Calculated properties

According to r2SCAN, strontium iron fluoride (SrFe2F8) [I422] has a largest spin moment on one atom of 4.260 μB.
At the PBEsol level, Na2Mn2AsSb [P4mm] (+2.4% uniaxial strain along [110], other dimensions held) shows a largest spin moment on one atom of 3.495 μB, an energy relative to the unstrained cell of 2.459 meV/atom and a uniaxial stress, positive in tension of 1.625 GPa.
According to PBE+U, magnesium copper chromium fluoride (MgCu2CrF7) [Imma] has a largest spin moment on one atom of 2.970 μB.
At the PBEsol+U level, ilmenite-type MnSnO3 (at 3 GPa) shows a largest spin moment on one atom of 4.617 μB.